First-principles data

According to r²SCAN, Ni2AgAl3 (P3m1) has a lattice constant a of 2.779 Å, a lattice constant c of 12.37 Å, a density of 6.145 g/cm³ and a mean distance to the nearest neighbour of 2.486 Å. At the r²SCAN level, trigonal Cd₃ZnS₃Te (P3m1, no. 156) (at p = 3 GPa) shows a volume of 24.9 Å³ per atom. According to LAK, trigonal La₂GeBr₂ (P-3m1, no. 164) (shear strain of +3.38% between the [1-100] and [11-20] directions) has a hole mass (harmonic mean over directions) of 0.943 m_e. According to LDA, orthorhombic Cs₄Ca₂Cl₄IBr₃ (Amm2, no. 38) (uniaxial strain ε = +1% along [010]) has a mean electron mass of 0.35 electron masses. According to r²SCAN, X2-YSO (-2% equibiaxial strain in (001)) has a mean electron mass of 0.60 electron masses. According to SevenNet-0 (machine-learned potential), monoclinic Sc₆As₃Sb₂Bi (C2/m, no. 12) has a shear modulus (Hill average) of 22.32 GPa, a Young's modulus (Hill average) of 60.77 GPa, a Poisson's ratio (Hill average) of 0.361, a longitudinal speed of sound in a polycrystal of 4.276 km/s, a transverse speed of sound in a polycrystal of 1.993 km/s and an elastic Debye temperature of 233.9 K. According to GGA-PBEsol, monoclinic intermetallic Pt₂NiAgCo₈ (P2/m, no. 10) has a volume of 11.8 Å³ per atom. At the BEEF-vdW level, tetragonal CrGeAl₂ (I4/mmm, no. 139) (at p = 10 GPa) shows a net moment of 0.00 μB per atom. According to MACE-MPA-0 (machine-learned potential), LaPt2Zn2 (I4/mmm) has an energy of formation of -0.84 eV per atom. According to GGA-PBEsol, tetragonal intermetallic Cr₂Co₃ (I4/mmm, no. 139) (at p = 10 GPa) (remark: doubtful) has a spin polarisation near the Fermi level of -11.19 % and a largest spin moment on one atom of 0.202 μB. According to SG4, thiourea (CH₄N₂S) (Pnma, no. 62) has a mean electron mass of 1.42 electron masses. At the LDA level, ScC3O6H3 (R3m) shows a mean electron mass of 1.21 electron masses.